Calculated properties

diffusion of the interstitial O along the Σ5 (310)[001] symmetric tilt grain boundary in CsCl-type NiAl
functional: PBEsol
remark: not checked against measurements
segregation energy from the same defect in bulk NiAl (negative if bound): -1.88 eV